Within r2SCAN+rVV10, the (10-11) surface of SnGe8 (P-3) is found to have a surface energy of 1.27 J m⁻². The (2 0 -1) surface plane of Al2In2Zn3CdAs4S4 (P1) was studied in DFT (LDA), where its surface energy equals 0.58 J m⁻². The (1 1 3) surface plane of Au3CuTa8 (P4/mmm) was studied in DFT-r2SCAN, where its surface energy equals 2.16 J m⁻². Within r2SCAN+rVV10, the (110) surface of Ge2Ta2O7 (Cmc21) is found to have a surface energy of 0.74 J m⁻². The (102) surface of Sc5Hf2Ta3Os10 (I4/mmm) was studied in DFT-PBEsol, where its surface energy equals 3.08 J m⁻². The (0001) surface plane of Bi2GeS4 (R-3m) was studied in r2SCAN+rVV10, where its surface energy equals 0.14 J m⁻². The (11-22) surface plane of Mn5Si3-type Y5Si3 was studied in DFT-r2SCAN, where its surface energy equals 1.25 J m⁻². The (2 1 0) surface plane of Pt6Ni3Ti7N3 (Pm-3m) (spin polarisation off) was studied in DFT-PBEsol, where its surface energy equals 2.52 J m⁻².